MgTiAg4 (space group Cmmm) by PBEsol → formation energy -0.10 eV/atom
F (space group R-3m), under 1.5 GPa pressure by BLYP+D3 → volume 13.1 Å³/atom
Mn-Ir-Ga compound MnIr2Ga (space group P4/mmm) by HSE06 → density of states within about 0.2 eV of the Fermi level 0.387 states/eV per atom, spin polarisation near the Fermi level 54.96 %, largest spin moment on one atom 4.163 μB
Hf-Mn-Pd compound Hf3Mn2Pd (space group P4/mmm) by vdW-DF-C09 → density of states within about 0.2 eV of the Fermi level 0.546 states/eV per atom